Simulation summary

According to r2SCAN, LiBa3Nb2O5(BO3)2F [Amm2] has a static εr of 67.9. At the PBE0 level, AcZrNbO6 [P2/m] shows a static εr of 24.5.